Simulation summary

Compound & Space group & System & Functional & Remark & Result \\
\hline
cubic ZnLi$_{2}$Au & #216 & - & r2SCAN meta-GGA & - & density of states within about 0.2 eV of the Fermi level 0.312 states/eV per atom; mean Fermi velocity 9.715 10⁵ m/s; Drude plasma energy (mean over directions) 7.624 eV; resistivity times mean free path, ρλ (mean over directions) 8.928 10⁻¹⁶ Ω m² \\
monoclinic Cd$_{3}$MgTe$_{4}$ & #12 & - & optB88-vdW & - & density of states within about 0.2 eV of the Fermi level 0.268 states/eV per atom \\
Co2AgSn4 & R-3m & - & DFT-LDA & - & density of states within about 0.2 eV of the Fermi level 0.507 states/eV per atom \\
orthorhombic AuCa$_{2}$ & #64 & +1% uniaxial strain along [100], other dimensions held & r2SCAN meta-GGA & - & density of states within about 0.2 eV of the Fermi level 0.743 states/eV per atom \\
rhombohedral Sn$_{2}$Mo$_{3}$V$_{3}$ & #155 & on the lattice of V3Mo3Ge2 & HSE06 hybrid DFT & - & density of states within about 0.2 eV of the Fermi level 0.304 states/eV per atom \\
trigonal SnSi$_{7}$ & #156 & -1.6% uniaxial strain along [1-100] & WC & - & density of states within about 0.2 eV of the Fermi level 0.099 states/eV per atom \\
V5Pt & Cmmm & - & r2SCAN meta-GGA & - & density of states within about 0.2 eV of the Fermi level 0.651 states/eV per atom \\
cubic CoMnCrSi & #216 & - & WC & doubtful & density of states within about 0.2 eV of the Fermi level 0.314 states/eV per atom; mean Fermi velocity 1.442 10⁵ m/s; spin polarisation near the Fermi level 58.07 %; largest spin moment on one atom 2.384 μB \\
hexagonal BiCa & #194 & +1.6% biaxial strain in the (0001) plane, other dimensions held & DFT-LDA & - & density of states within about 0.2 eV of the Fermi level 0.337 states/eV per atom; mean Fermi velocity 7.603 10⁵ m/s; mean in-plane stress, positive in tension 1.411 GPa \\
monoclinic RuW$_{2}$Ta & #12 & - & HSE06 hybrid DFT & - & density of states within about 0.2 eV of the Fermi level 0.554 states/eV per atom; mean Fermi velocity 5.730 10⁵ m/s \\
tetragonal Al$_{2}$CuPt$_{3}$ & #123 & - & vdW-DF3-opt1 & - & density of states within about 0.2 eV of the Fermi level 0.291 states/eV per atom \\
orthorhombic Al$_{6}$NbTi & #65 & - & r2SCAN meta-GGA & - & density of states within about 0.2 eV of the Fermi level 0.297 states/eV per atom \\
VMo & Pm-3m & - & DFT-LDA & - & density of states within about 0.2 eV of the Fermi level 0.620 states/eV per atom; mean Fermi velocity 7.301 10⁵ m/s; shear modulus (Hill average) 81.67 GPa; Young's modulus (Hill average) 221.5 GPa; elastic constant C11 440.3 GPa; elastic constant C12 165.6 GPa \\
trigonal Ga$_{3}$PSb$_{2}$ & #156 & - & mBEEF & doubtful: the cell may not be fully relaxed & density of states within about 0.2 eV of the Fermi level 0.027 states/eV per atom \\
orthorhombic AlAgNiCo & #25 & - & PBEsol+SOC & - & density of states within about 0.2 eV of the Fermi level 1.048 states/eV per atom; largest spin moment on one atom 0.997 μB; largest orbital moment on one atom, in size 0.069 μB \\
tetragonal Zn$_{2}$RhY$_{3}$ & #123 & - & BLYP & - & density of states within about 0.2 eV of the Fermi level 0.731 states/eV per atom \\